Simulation summary

Crystal	Symmetry	Method	Electronic density of states near the Fermi level (within about 0.2 eV) [states/eV per atom]	Average Fermi velocity [10⁵ m/s]	Polarization-averaged intraband plasma energy [eV]	Basal-plane Drude plasma energy ħω_p [eV]	Free-carrier plasma energy in the c direction [eV]	Direction-averaged resistivity scaling figure of merit (ρ_0λ) [10⁻¹⁶ Ω m²]
LaPtTe (lanthanum platinum telluride)	P-6m2, no. 187	SG4	0.704	3.787	3.611	3.010	4.584	16.52